Simulation summary

When the reaction Hf(cyclo[CCHCHCHCH])* → Hf* + cyclo[CCHCHCHCH]* on Hf/N-terminated HfN(100) is calculated with rev-vdW-DF2 (remark: DFT didn't follow the whole path), the length of the breaking Hf-C bond in the transition state is 4.13 Å, the rigid-slab imaginary frequency at the first-order saddle point, given as a positive number is 60 1/cm, the Q_ads^TS (Bader, net) is -1.03 e and the zero-point energy contribution to the forward activation barrier is -0.08 eV.